Q: What does r2SCAN meta-GGA give for In5Pt3 (space group R-3m)?
A: The formation enthalpy is -0.6 eV per atom.

Task: estimate the r2SCAN meta-GGA result for Hf2ThO6 (space group P2_1/c).
Answer: formation enthalpy -3.8 eV per atom

Q: What does r2SCAN meta-GGA give for SnZrLu (space group P4/nmm)?
A: The formation enthalpy is -0.6 eV per atom.

Task: estimate the PBE0 result for Ga2Mo (space group Fddd).
Answer: formation enthalpy -0.1 eV per atom

Task: estimate the r2SCAN meta-GGA result for PtV26N27 (space group P-6m2).
Answer: formation enthalpy -1.2 eV per atom

Q: What does r2SCAN meta-GGA give for Fe6MoAs4 (space group I4mm)?
A: The formation enthalpy is 0.0 eV per atom.

Q: What does r2SCAN meta-GGA give for C15 Laves phase BaPd2 (space group Fd-3m)?
A: The formation enthalpy is -0.6 eV per atom.

Q: What does r2SCAN meta-GGA give for V8Ta6Ge3C10As3 (space group Pm)?
A: The formation enthalpy is -0.5 eV per atom.